Simulation summary

| Compound | Symmetry | Case | Functional | Result | lab value |
|---|---|---|---|---|---|
| MoSSe | - | ultrathin sheet, +1% biaxial strain in its plane | rSCAN | ionisation energy 5.84 eV | - |
| Nb4Pd3P8 | P-4m2 | at 6 GPa | PBE | average volume per atom 14.9 Å³/atom | - |
| niobium carbide (NbC) | Fm-3m | on the lattice of HfC | PBEsol | density of states within about 0.2 eV of the Fermi energy 0.411 states/eV per atom; average Fermi velocity 7.393 10⁵ m/s; G_H 167.2 GPa; E_VRH 398.4 GPa; elastic stiffness constant C11 466.5 GPa; elastic stiffness constant C12 89.06 GPa | unstrained NbC (B1, Fm-3m): shear modulus 188 GPa (300 K); unstrained NbC (Fm-3m): Young's modulus 580 GPa; unstrained NbC (rock salt, Fm-3m): C11 620 GPa (single crystal), C12 200 GPa (single crystal) |
| CoAl | P2/m | - | r2SCAN | total magnetic moment per atom 0.33 μB/atom | - |